First-principles data

Crystal	Symmetry	System	Theory	Remark	Result
a-GaZnO (Ga:Zn = 1:1)	-	Ga atom (neighbours O at 1.84, 1.86, 1.89 and 1.97 Å; nearest metal Zn at 3.02 Å; 2.04 Å from the defect) at an O vacancy (charge +2; the missing O was bonded to 2 Ga and 1 Zn; nearest metals Ga at 1.9 Å, Ga at 2.0 Å, Zn at 2.2 Å, Zn at 3.1 Å and Ga at 3.2 Å)	HSE06 on r2SCAN geometries	such values missed their lab check; a learned potential made the glass	quadrupole interaction constant C_Q of the ⁷¹Ga nucleus 34.1 MHz; electric field gradient asymmetry parameter 0.30
bare RuAl(110)	-	surface Ru atom (bonded to 6 Al and 4 Ru, and to Cl of the adsorbate; 0.1 Å above the adsorbate-free surface's top heavy atom; one of 4 alike) beside intact adsorbed WCl6, coverage 1.00 per nm²	r2SCAN ΔSCF on r2SCAN+rVV10 geometries	its lab check passed, but had no case like this; its calibration, in a metal, may not carry over; at best metastable, as a reacted form is lower	Fermi-referenced Ru 3d5/2 XPS binding energy calibrated to a single measured peak 278.58 eV
underdense amorphous InGaZnO$_4$ of density 5.24 g/cm³	-	O atom (bonded to 2 In, 1 Ga and 1 Zn; 3.45 Å from the defect) at interstitial H (charge -1; as H on metal; nearest metals Zn at 1.7 Å, Zn at 1.8 Å, In at 3.1 Å, In at 3.4 Å and Zn at 3.7 Å)	LAK on r2SCAN geometries	such values missed their lab check; a learned potential made the glass; the structure isn't a minimum in HSE06; usually not the lowest form at this charge; includes a lasting rearrangement of the glass	¹⁷O quadrupole coupling C_Q (eQV_zz/h) -2.68 MHz
BaTiO$_3$ (perovskite, 8 f.u. cell, 1 Si in place of Ti)	-	R3m, stress-free, axes a$_{pc}$ ≤ b$_{pc}$ ≤ c$_{pc}$	LDA	the same calculation in r2SCAN+rVV10 missed its lab check; functionals give different space groups; the cell is polar, so this may be a frozen ferroelectric's response	polar soft-mode frequency ω$_{SM}$ along a 132 cm⁻¹; frequency of the soft mode polarized along b 132 cm⁻¹; polar soft-mode frequency ω$_{SM}$ along c 132 cm⁻¹; soft-mode fraction of the ionic dielectric constant along a 0.67; soft-mode fraction of the ionic dielectric constant along b 0.67; Δε$_{soft}$/ε$_{ion}$ along c 0.67
ZrAu3	Pmmn	averaged over orientations, single crystal with fully diffuse surfaces, with the a axis shorter than b	r2SCAN + a Boltzmann size-effect model	not checked against measurements; its bulk resistivity comes from a calculation that missed its lab check	square-wire resistivity at 295 K and 5 nm linewidth 62.8 micro-ohm cm; square-wire resistivity at 295 K and 10 nm linewidth 46.6 micro-ohm cm; square-wire resistivity at 295 K and 20 nm linewidth 38.7 micro-ohm cm; square-wire resistivity at 295 K and 50 nm linewidth 34.3 micro-ohm cm
gas-phase abstraction from Si(OCH$_3$)$_4$ by atomic hydrogen to form Si(OCH$_2$)(OCH$_3$)$_3$ and H$_2$	-	-	transition-state theory with Eckart tunneling on PW6B95-D3(BJ)//ωB97X-D3(BJ)	-	base-10 logarithm of the limiting high-pressure rate constant k$_∞$ in cm³ molecule⁻¹ s⁻¹ at 100 °C -13.0; base-10 logarithm of the limiting high-pressure rate constant k$_∞$ in cm³ molecule⁻¹ s⁻¹ at 200 °C -12.5; base-10 logarithm of the limiting high-pressure rate constant k$_∞$ in cm³ molecule⁻¹ s⁻¹ at 300 °C -12.1; base-10 logarithm of the limiting high-pressure rate constant k$_∞$ in cm³ molecule⁻¹ s⁻¹ at 400 °C -11.8
the aqueous cleavage of the Ga-O bond of [Ga(OH)3-OSi(OH)3]⁻ (a cluster model of a silicate of Ga) by HF	-	3 further explicit waters, etchant at 1 mol/L, a path on which the metal first binds the new group	LC-ωPBE-D3(BJ)/SMD//B3LYP-D4	this method missed its lab check; the metal has fewer neighbors than in many solids, so may react far more easily than its film; the metal may hold too few waters; ωB97M-V's barriers on metals are below measured ones; forms with a further bridge, which can be much lower, were left out	activation free energy at 25 °C (largest rise from the reactants or any earlier minimum) 57.0 kJ/mol; log10 of the reaction rate per bond in 1/s from the Eyring equation at 25 °C with 1 M etchant 2.8
F-terminated α-cristobalite SiO$_2$(101) (4.9 F nm⁻²)	-	etch step (*O)3SiF + HF(g) + NH3(g) → (*O)2SiF2 + *OH + NH3(g) (HF breaking the Si-O back bond, with NH3 as the proton's relay), simulation cell of 1.63 nm²	r2SCAN+rVV10	the saddle covers only a later part of the step	difference in outward supercell dipole between the transition state and the starting surface (TS minus surface) 0.61 e Å